[r2SCAN+rVV10 on rev-vdW-DF2 geometries] bare wurtzite ZnO(10-10), ordered monolayer of the thiol C11H24S (R-SH → RS* + H*, R = undecyl, H* on a surface anion) (remark: this kind of calculation missed its lab check): most favourable monolayer density in terms of energy per molecule (of 2.98, 3.98 and 4.47) = 2.98 molecules/nm²
[rev-vdW-DF2] clean ZrN(100), ordered monolayer of the thiol C6H6S (R-SH → RS* + ½ H2, R = phenyl) (remark: this kind of calculation missed its lab check): most favourable monolayer density in terms of energy per molecule (of 3.18, 3.82 and 4.77) = 3.18 molecules/nm²
[BEEF-vdW on rev-vdW-DF2 geometries] bare (110)-oriented niobium surface, ordered monolayer of the thiol C6H6S (R-SH → RS* + ½ H2, R = phenyl) (remark: this kind of calculation missed its lab check; at one density or more, a ring has leant over, and binds through its carbons): most favourable monolayer density in terms of energy per molecule (of 3.72, 4.34 and 5.21) = 4.34 molecules/nm²
[rev-vdW-DF2] bare MgO(100), ordered monolayer of the alcohol C8H18O (R-OH → RO* + H*, R = octyl, H* on a surface anion) (remark: this kind of calculation missed its lab check; at one density or more, protons moved, so the layer isn't quite the equation's product): most favourable monolayer density in terms of energy per molecule (of 3.25, 3.79 and 4.55) = 4.55 molecules/nm²
[r2SCAN+rVV10 on rev-vdW-DF2 geometries] clean rutile SnO2(110), ordered monolayer of the phosphonic acid C6H7O3P (R-PO(OH)2 → RPO3H* + H*, R = phenyl, H* on a surface anion) (remark: this kind of calculation missed its lab check; sensitive to the slab's thickness; at one density or more, not every molecule is bonded to the surface; at one density or more, protons moved, so the layer isn't quite the equation's product; at one density or more, a proton has passed between the heads, so the equation gives their average form): most favourable monolayer density in terms of energy per molecule (of 2.33, 3.11 and 4.66) = 2.33 molecules/nm²
[r2SCAN+rVV10 on rev-vdW-DF2 geometries] (001) face of bare monoclinic HfO2, ordered monolayer of the thiol C7H8S (R-SH → RS* + H*, R = benzyl, H* on a surface anion) (remark: this kind of calculation missed its lab check; at one density or more, includes a rearrangement of the surface): grafting density that minimizes the energy per molecule (candidates 2.53 and 3.79) = 2.53 molecules/nm²
[BEEF-vdW on rev-vdW-DF2 geometries] bare (111)-oriented rhodium surface, ordered monolayer of the alkyne C12H5F17 (R-C≡CH → RCC* + ½ H2, R = 1H,1H,2H,2H-perfluorodecyl) (remark: this kind of calculation missed its lab check): most favourable monolayer density in terms of energy per molecule (of 2.3, 2.68 and 3.22) = 2.68 molecules/nm²
[r2SCAN+rVV10 on rev-vdW-DF2 geometries] clean AlN(10-10), ordered monolayer of the amine C10H6F17N (R-NH2 → RNH2*, R = 1H,1H,2H,2H-perfluorodecyl) (remark: this kind of calculation missed its lab check; at one density or more, protons moved, so the layer isn't quite the equation's product): most favourable monolayer density in terms of energy per molecule (of 2.16, 2.59 and 3.24) = 2.16 molecules/nm²
[BEEF-vdW on rev-vdW-DF2 geometries] bare (110)-oriented tantalum surface, ordered monolayer of the phosphonic acid C4H11O3P (R-PO(OH)2 → RPO3* + H2, R = butyl) (remark: this kind of calculation missed its lab check): most favourable monolayer density in terms of energy per molecule (of 3.72, 4.35 and 5.21) = 3.72 molecules/nm²
[r2SCAN+rVV10 on rev-vdW-DF2 geometries] bare (111)-oriented aluminum surface, ordered monolayer of the amine C18H39N (R-NH2 → RNH2*, R = octadecyl) (remark: this kind of calculation missed its lab check): most favourable monolayer density in terms of energy per molecule (of 3.63, 4.15 and 4.84) = 3.63 molecules/nm²
[optB88-vdW on rev-vdW-DF2 geometries] bare (111)-oriented nickel surface, ordered monolayer of the phosphonic acid C2H7O3P (R-PO(OH)2 → RPO3H* + ½ H2, R = ethyl) (remark: this kind of calculation missed its lab check): most favourable monolayer density in terms of energy per molecule (of 3.21, 3.85 and 4.81) = 4.81 molecules/nm²
[rev-vdW-DF2] diamond(111), with one H on each top C atom, ordered monolayer of the alkyne C20H38 (C-H* + R-C≡CH → C-CH=CHR*, R = octadecyl) (remark: this kind of calculation missed its lab check): most favourable monolayer density in terms of energy per molecule (of 3.65, 4.56 and 5.21) = 5.21 molecules/nm²